{"formula": "CHC adsorbed on Ru(0001) with an N precoverage of 5.9 nm⁻²", "case": "lateral cell area: 1.02 nm²", "xc": "r²SCAN+rVV10//rev-vdW-DF2", "remark": "the same calculation in rev-vdW-DF2 missed its lab check on clean surfaces", "formation energy w.r.t. CH4(g) + H2(g) [eV]": 2.92, "adsorption energy penalty vs. the clean surface (positive = weaker binding) [eV]": 0.93}
{"formula": "surface-bound MoH on (001)-oriented, Mo/N-terminated beta-phase Mo2N", "xc": "optB88-vdW//rev-vdW-DF2", "remark": "the same calculation in rev-vdW-DF2 missed its lab check", "ΔEf vs. Mo(s) and H2(g) [eV]": 1.33}
{"formula": "CCHCC/Cu(111)", "xc": "RPBE//rev-vdW-DF2", "remark": "the same calculation in rev-vdW-DF2 missed its lab check", "formation energy w.r.t. CH4(g) + H2(g) [eV]": 9.21}
{"formula": "SiF2CH3 adsorbed on Mo/Si-terminated tetragonal MoSi2(110)", "xc": "r²SCAN+rVV10//rev-vdW-DF2", "remark": "the same calculation in rev-vdW-DF2 missed its lab check", "formation energy with CH4(g), SiH4(g), HF(g) and H2(g) as reference species [eV]": -3.41}
{"formula": "Cl on O's site in amorphous InGaZnO4 of low density (5.53 g/cm³)", "case": "at an O site originally bonded to Ga at 1.81 Å, Ga at 1.90 Å, In at 2.14 Å, Fermi level at the conduction band minimum, against ½Cl2 and ½O2", "xc": "HSE06", "remark": "a learned potential made the glass; not checked against measurements; one site in one model", "formation energy in charge state +1 [eV]": 1.63}
{"formula": "V_N defect in the interface region of Si3N4 on Si(111)", "case": "2.2 Å from interface 2 on the amorphous Si3N4 side, bonded to 3 Si atoms, EF at the valence-band top of Si, relative to molecular N2", "xc": "r²SCAN", "remark": "one site in one model; not checked against measurements", "defect formation energy in charge state +1 [eV]": 4.55, "defect formation energy in charge state 0 [eV]": 5.20, "defect formation energy in charge state -1 [eV]": 4.58}
{"formula": "SiH2OC(CF3)(CHC(CF3)(O)) adsorbed on Ir(211)", "xc": "r²SCAN+rVV10//rev-vdW-DF2", "remark": "the same calculation in rev-vdW-DF2 missed its lab check; a pose with a barely broken bond is lower; some starts fell apart, so it may be short-lived", "E_form relative to H2O, CH4, SiH4, HF and H2 gases [eV]": 5.91}
{"formula": "Mo(CO)2 adsorbed on Mo(110) with an N precoverage of 10.7 nm⁻²", "case": "lateral cell area: 1.12 nm²", "xc": "rev-vdW-DF2", "remark": "this method missed its lab check on clean surfaces; the surface itself rearranges; the layer has a lower arrangement that the search missed", "formation energy ΔEf with respect to solid molybdenum and gaseous CH4, H2O and H2 [eV]": 3.19, "adsorption energy penalty vs. the clean surface (positive = weaker binding) [eV]": 1.21}
{"formula": "NiCp adsorbed on Ni-terminated δ-Ni2Si(100) (axes b < a < c)", "xc": "rev-vdW-DF2", "remark": "this method missed its lab check", "formation energy relative to Ni(s), CH4(g) and H2(g) [eV]": 4.21}
{"formula": "Al(CH3CH(CH2)CH3)2 adspecies on the (110) surface of Al/Ni-terminated NiAl", "xc": "RPBE//rev-vdW-DF2", "remark": "the same calculation in rev-vdW-DF2 missed its lab check", "formation energy relative to Al(s), CH4(g) and H2(g) [eV]": 6.09}
{"formula": "Co(CO)3 on Si-terminated CoSi2(111)", "xc": "RPBE//rev-vdW-DF2", "remark": "the same calculation in rev-vdW-DF2 missed its lab check; some starts fell apart, so it may be short-lived", "formation energy ΔEf with respect to solid cobalt and gaseous CH4, H2O and H2 [eV]": 5.31}
{"formula": "CCC adsorbed on Rh(111)", "xc": "RPBE//rev-vdW-DF2", "remark": "the same calculation in rev-vdW-DF2 missed its lab check", "formation energy w.r.t. CH4(g) + H2(g) [eV]": 6.14}